Simulation summary

RPBE on rescaled r2SCAN geometries run on hexagonal NbB2 (No. 191), O at a vacancy trap on the Nb sublattice, O next to 2 B (remark: not checked against measurements; the real crystal is probably full of vacancies, unlike this ideal one) finished: interstitial O–vacancy binding energy without zero-point correction (positive = attractive) = 1.34 eV, energy released when the vacancy captures an interstitial O atom (positive if exothermic, with r²SCAN zero-point correction) = 1.35 eV